Calculated properties

CdGaAlTe₄ [I4̄]
functional: r2SCAN meta-GGA
bulk modulus: 31 GPa

zinc tin diarsenide (ZnSnAs₂) [R3̄m]
functional: r2SCAN meta-GGA
density: 6.70 g/cm³
cohesive energy: 2.60 eV/atom
states at Fermi level: 0.549 per eV per atom
measured: ZnSnAs2 (chalcopyrite, I-42d): density 5.53 g/cm³ (pycnometric)